Computed values

Formula, Symmetry, Method, Density [g/cm³], Mean distance to the nearest neighbour [Å], Lattice constant a [Å], Lattice constant b [Å], Lattice constant c [Å], Mean distance from the Ge site to its 6 nearest neighbours [Å]
orthorhombic RuGe3O8, "Immm, no. 71", r2SCAN meta-GGA, 6.376, 1.895, 5.911, 6.244, 6.308, 1.901